DFT results

PBEsol + transition-state theory with r2SCAN vibrations run on ZrSi (Cmcm), Zr-Si divacancy (remark: the same calculation in r2SCAN missed its lab check on diffusion in compounds; a lower path may exist) finished: lg D of the migrating defect in the [010] direction (b axis), D in cm² s⁻¹, 300 °C = -25.8
PBEsol ΔSCF on HSE06 geometries run on Si3N4 on the polar faces of Al0.25Ga0.75N, Si atom (bonded to 1 H at 1.51 Å and 4 N at 1.78 to 1.89 Å; bonded to the added H; 5.3 Å into the amorphous Si3N4 from the interface at the N face (000-1) of Al0.25Ga0.75N) at interstitial H (charge -1; 4.9 Å into the amorphous Si3N4 from the interface at the metal face (0001) of Al0.25Ga0.75N) in a stack (remark: atoms' shifts narrowly missed their lab check; one small model of the interface; the frozen core made Si's shifts 12% too large in test molecules) finished: Si 2p binding energy shift with respect to the same atom without the defect = -1.14 eV, initial-state contribution to the Si 2p core-level shift relative to the same atom without the defect = -1.03 eV, final-state relaxation contribution to the Si 2p BE shift vs. the same atom with no defect = -0.11 eV
HSE06-D3//r2SCAN+rVV10 run on acetone adsorbed on Si(100)-(2×1), with one Cl on each dimer atom, coverage 0.85 per nm², reacted: its O on 1 Si, 1 of its C on 1 Si, inserted into a surface bond, and in the surface 1 Si-Si bond opened (remark: not checked against measurements; other products may be lower) finished: reactive adsorption energy from the gas (negative if exothermic) = -0.60 eV
RPBE//rev-vdW-DF2 run on H2(a) → 2 H(a) step on a RuAl(100) slab with Al termination finished: forward activation barrier from the adsorbed reactant = 0.98 eV, transition-state energy relative to the gas-phase reactant = 0.98 eV
r2SCAN + Boltzmann transport run on face-centred cubic iridium (100) with a thin melt-quenched IrO2 cap layer, overlayer of 43 atoms/nm², configurational average (n = 2), 118 Å² surface supercell (remark: this method missed its lab check; a learned potential made the layer) finished: surface diffuseness 1 − p (0 = fully specular) = 0.907, resistivity size-effect coefficient per surface, Δρ × t, thick-film limit = 6.72 μΩ cm nm
DD-PBE0 run on low-density amorphous InGaZnO4 (4.75 g/cm³) with one O atom replaced by F, replacing O that had bonds to Ga (1.88 Å), In (2.10 and 2.22 Å) and Zn (2.47 Å), n-type limit (E_F at CBM), ½F2 and ½O2 reservoirs (remark: a learned potential made the glass; not checked against measurements; one site in one model; may include the glass's own relaxation) finished: formation energy in charge state +1 = 0.06 eV, formation energy in charge state -1 = -0.39 eV
PBEsol run on interfacial Ti at coincident Cu(001)/TiN(001), one solute per 0.83 nm² of interface, lattice-matched at 13:9 surface cells with a 33.7° twist, mismatch strain of 1.5% and 1.5% taken up by TiN (remark: not checked against measurements; an idealized interface, with no sites tried inside the TiN) finished: impurity segregation energy from substitutional solution in bulk copper, energetically most favourable site (negative if bound) = -1.13 eV
RPBE//rev-vdW-DF2 run on reaction Al(CH3CH(CH2)CH3)2(Cp)* → Al(CH3CH(CH2)CH3)2* + (Cp)* on Al-terminated γ-TiAl(110) (remark: no saddle was found on the path; the reactant is unbound in this method, so this means little; the top lies below the separated reactants or products) finished: E_a along the proposed path (from the adsorbed reactant) = -0.03 eV
RPBE//rev-vdW-DF2 run on the reaction MoO(H2O)N* → MoON* + H2O* on Mo/N-terminated β-Mo2N(001) (remark: this method puts whole depositions too far uphill) finished: reaction energy relative to isolated adsorbed species, without coadsorbate interactions = 0.24 eV
r2SCAN+rVV10 run on adsorbed ruthenium cluster of 3 atoms on clean distorted cubic TaN(100), putative global minimum, unreacted with the surface (remark: this method missed its lab check; rests on an intact structure that is metastable against reacting with the surface; the slab's magnetism may be an artefact; a soft, vacancy-free slab, unlike the real crystal) finished: E_b/n relative to isolated adatoms (positive = attractive) = 0.43 eV
HSE06 run on interstitial H near the interfaces of SiO2 on 4H-SiC(0001) and (000-1), 7.0 Å into the 4H-SiC from interface 2, the C face, (000-1), of 4H-SiC against SiO2, bonded to 1 C + 1 Si at charge +1, bonded to 4 Si at charge -1 (remark: one site in one model) finished: total spin magnetization in charge state +1 = 0.00 μ_B, shortest bond distance from the H atom, to a neighbouring C, charge state +1 = 1.112 angstrom, q_IAO(H), charge state +1 = 0.23 e
r2SCAN with semicore states run on amorphous indium gallium zinc oxide with an atomic ratio of In:Ga:Zn = 4:2:3, O atom (bonded to 3 In and 1 Zn at 2.05 to 2.40 Å), sample 2, generated by quenching, no defect introduced (remark: such values missed their lab check; a learned potential made the glass) finished: C_Q (e²qQ/h) of ¹⁷O = 4.57 MHz